{"compound": "α-SrBr2", "experiment": "density 4.216 g/cm³ (tetragonal, 298 K), cohesive energy 264.7 kcal/mol", "method": "r2SCAN meta-GGA", "volumetric mass density [g/cc]": 4.20, "E_compound − E_competing phases [meV per atom]": -829, "E_coh [eV/atom]": 3.91}
{"compound": "Rh(NO2)3", "space_group": "R-3", "method": "r2SCAN meta-GGA", "volumetric mass density [g/cc]": 3.49, "E_compound − E_competing phases [meV per atom]": 38, "E_coh [eV/atom]": 4.02}
{"compound": "Nb6Sn5", "space_group": "P6_3/mmc, hexagonal", "experiment": "Nb6Sn5 (Immm): density 8.6 g/cm³", "method": "r2SCAN meta-GGA", "volumetric mass density [g/cc]": 8.74, "E_coh [eV/atom]": 5.13, "density of states at the Fermi level [per eV per atom]": 0.519}
{"compound": "PtSeO3", "space_group": "P2_1/m, monoclinic", "method": "r2SCAN+rVV10", "volumetric mass density [g/cc]": 7.35, "E_coh [eV/atom]": 4.10}
{"compound": "ScMgNi5", "space_group": "R3m, rhombohedral", "method": "r2SCAN meta-GGA", "volumetric mass density [g/cc]": 6.70, "E_compound − E_competing phases [meV per atom]": 15, "E_coh [eV/atom]": 4.46, "density of states at the Fermi level [per eV per atom]": 0.77}
{"compound": "orthoferrite TmFeO3", "experiment": "density 8.15 g/cm³ (orthorhombic perovskite)", "method": "r2SCAN+U", "volumetric mass density [g/cc]": 8.27, "E_compound − E_competing phases [meV per atom]": -24}
{"compound": "CuMgCoO3", "space_group": "P2_1/m, monoclinic", "method": "r2SCAN+U", "volumetric mass density [g/cc]": 5.56, "E_compound − E_competing phases [meV per atom]": 25}
{"compound": "Ho2CrO2S4", "space_group": "P-1, triclinic", "method": "r2SCAN+rVV10", "volumetric mass density [g/cc]": 5.53, "E_compound − E_competing phases [meV per atom]": 81}
{"compound": "FeScAlCrTe6", "space_group": "P2_1, monoclinic", "method": "r2SCAN+rVV10", "volumetric mass density [g/cc]": 5.23, "E_compound − E_competing phases [meV per atom]": 41, "E_coh [eV/atom]": 3.76}
{"compound": "Li7CdMn6S7Br7", "space_group": "P3, trigonal", "method": "r2SCAN+U+rVV10", "volumetric mass density [g/cc]": 3.22, "E_compound − E_competing phases [meV per atom]": 64}
{"compound": "AgZn5C3", "space_group": "P1, triclinic", "method": "r2SCAN meta-GGA", "volumetric mass density [g/cc]": 6.44, "E_compound − E_competing phases [meV per atom]": 34, "E_coh [eV/atom]": 3.66, "density of states at the Fermi level [per eV per atom]": 0.17}
{"compound": "AgP2", "space_group": "P2_1/c, monoclinic", "experiment": "density 5.01 g/cm³", "method": "r2SCAN meta-GGA", "volumetric mass density [g/cc]": 4.96, "E_compound − E_competing phases [meV per atom]": 0, "E_coh [eV/atom]": 3.26}
{"compound": "ScFeAl2", "space_group": "Cmcm, orthorhombic", "method": "r2SCAN meta-GGA", "volumetric mass density [g/cc]": 3.91, "E_compound − E_competing phases [meV per atom]": 104, "E_coh [eV/atom]": 4.29, "density of states at the Fermi level [per eV per atom]": 0.53}
{"compound": "LaBiRuO5", "space_group": "Pbcn, orthorhombic", "method": "r2SCAN+rVV10", "volumetric mass density [g/cc]": 8.45, "E_compound − E_competing phases [meV per atom]": 28, "E_coh [eV/atom]": 5.53, "density of states at the Fermi level [per eV per atom]": 0.14}
{"compound": "ScCuZnP2", "space_group": "P3m1, trigonal", "method": "r2SCAN meta-GGA", "volumetric mass density [g/cc]": 4.82, "E_compound − E_competing phases [meV per atom]": -23, "E_coh [eV/atom]": 4.06}
{"compound": "ZrNbFe4", "space_group": "F-43m, cubic", "method": "r2SCAN meta-GGA", "volumetric mass density [g/cc]": 7.89, "E_compound − E_competing phases [meV per atom]": 28, "E_coh [eV/atom]": 5.22, "density of states at the Fermi level [per eV per atom]": 0.84}
{"compound": "Co3Si", "space_group": "Fm-3m, cubic", "method": "r2SCAN meta-GGA", "volumetric mass density [g/cc]": 7.99, "E_compound − E_competing phases [meV per atom]": -1, "E_coh [eV/atom]": 4.95, "density of states at the Fermi level [per eV per atom]": 0.70}
{"compound": "TaFe4Si", "space_group": "P63mc", "method": "r2SCAN meta-GGA", "volumetric mass density [g/cc]": 9.57, "E_compound − E_competing phases [meV per atom]": 9, "E_coh [eV/atom]": 5.48, "density of states at the Fermi level [per eV per atom]": 0.34}
{"compound": "CdOI2", "space_group": "P-3, trigonal", "method": "r2SCAN+rVV10", "volumetric mass density [g/cc]": 5.54, "E_compound − E_competing phases [meV per atom]": 58, "E_coh [eV/atom]": 2.40}
{"compound": "Mg7Ni2Mn7O16", "space_group": "P-42m, tetragonal", "method": "r2SCAN+U", "volumetric mass density [g/cc]": 4.80, "E_compound − E_competing phases [meV per atom]": 30}
{"compound": "Mg4HfN4", "space_group": "C2/m, monoclinic", "method": "r2SCAN meta-GGA", "volumetric mass density [g/cc]": 5.02, "E_compound − E_competing phases [meV per atom]": 88, "E_coh [eV/atom]": 4.77}
{"compound": "Rh2WO7", "space_group": "P2_1/c, monoclinic", "method": "r2SCAN+rVV10", "volumetric mass density [g/cc]": 7.77, "E_compound − E_competing phases [meV per atom]": 72, "E_coh [eV/atom]": 5.46, "density of states at the Fermi level [per eV per atom]": 0.22}
{"compound": "Yb2CuGe4O12", "space_group": "P-1", "method": "r2SCAN+U", "volumetric mass density [g/cc]": 6.02, "E_compound − E_competing phases [meV per atom]": 41}
{"compound": "MgB2O4", "space_group": "P2_1/c, monoclinic", "method": "r2SCAN meta-GGA", "volumetric mass density [g/cc]": 3.29, "E_compound − E_competing phases [meV per atom]": 37, "E_coh [eV/atom]": 6.36}
{"compound": "InWO", "space_group": "R-3m, rhombohedral", "method": "r2SCAN meta-GGA", "volumetric mass density [g/cc]": 10.56, "E_compound − E_competing phases [meV per atom]": 198, "E_coh [eV/atom]": 5.25, "density of states at the Fermi level [per eV per atom]": 0.25}
{"compound": "MgTi3Mn2Pd2", "space_group": "P4/mmm", "method": "r2SCAN+rVV10", "volumetric mass density [g/cc]": 7.20, "E_compound − E_competing phases [meV per atom]": 4, "E_coh [eV/atom]": 4.47, "density of states at the Fermi level [per eV per atom]": 0.30}
{"compound": "Nb4P3N", "space_group": "P-6m2, hexagonal", "method": "r2SCAN+rVV10", "volumetric mass density [g/cc]": 6.80, "E_compound − E_competing phases [meV per atom]": 97, "E_coh [eV/atom]": 6.42, "density of states at the Fermi level [per eV per atom]": 0.22}
{"compound": "La2In3N5", "space_group": "P2_1, monoclinic", "method": "r2SCAN meta-GGA", "volumetric mass density [g/cc]": 6.44, "E_compound − E_competing phases [meV per atom]": 32, "E_coh [eV/atom]": 4.54}
{"compound": "NbV3Pd8", "space_group": "Pmmm", "method": "r2SCAN meta-GGA", "volumetric mass density [g/cc]": 10.29, "E_compound − E_competing phases [meV per atom]": 9, "E_coh [eV/atom]": 4.78, "density of states at the Fermi level [per eV per atom]": 0.63}
{"compound": "Sr3Cu2WO9", "space_group": "P-3m1, trigonal", "method": "r2SCAN+U", "volumetric mass density [g/cc]": 6.70, "E_compound − E_competing phases [meV per atom]": 53}
{"compound": "ScAl3O6", "space_group": "P2_1/c, monoclinic", "method": "r2SCAN meta-GGA", "volumetric mass density [g/cc]": 3.50, "E_compound − E_competing phases [meV per atom]": 53, "E_coh [eV/atom]": 6.58}
{"compound": "ZnSnSiO5", "space_group": "P-1, triclinic", "method": "r2SCAN+rVV10", "volumetric mass density [g/cc]": 5.19, "E_compound − E_competing phases [meV per atom]": 40, "E_coh [eV/atom]": 5.29}